Formula  Symmetry  Method  Result
NiV3S6  C2/c, no. 15  DFT-r2SCAN  crystallographic density Dx 4.02 g/cm^3; decomposition energy ΔEd (compound minus competing phases) 36 meV/atom; cohesive energy 4.65 eV atom⁻¹; total density of states (TDOS) at EF 0.47 per eV per atom
AgZnF3  Pm-3m  DFT-PBE  crystallographic density Dx 5.68 g/cm^3; decomposition energy ΔEd (compound minus competing phases) 37 meV/atom; cohesive energy 3.14 eV atom⁻¹